1. bixbyite scandium oxide, Cl hopping between interstitial positions, q = -1: r2SCAN meta-GGA (remark: In r2SCAN a form with the displaced host atom further from the guest, or the host further rearranged, lies up to 0.6 eV below the lowest compact form) migration barrier (in all three dimensions) 1.77 eV
2. InGaZnO4 (IGZO) (P2/m, monoclinic), complex of a N substitutional on O and an O vacancy, alloy in an ordered configuration: r2SCAN meta-GGA (remark: the host may rearrange around N_O–v_O(+7); N_O–v_O(+7) may not be converged; N_O–v_O(+6) may not be converged) transition level above valence band (+7/+6) -0.75 eV
3. Al18Mg3Ti2 (Fd-3m, cubic), (100) surface plane, 2 Al termination above 4 Al: r2SCAN meta-GGA work function 4.2 eV
4. scheelite-type YVO4 (I41/a), Si on V's site: r2SCAN with HSE06 band edges (remark: further charges may be stable) emission width at 300 K (electron capture at charge 0) 0.66 eV